AgGaTeSe (Cc, monoclinic) by r2SCAN+rVV10 → mean Bader basin volume (Ag) 24.1 Å³, mean Bader basin volume (Ga) 16.3 Å³, mean Bader basin volume (Te) 37.8 Å³, mean Bader basin volume (Se) 30.7 Å³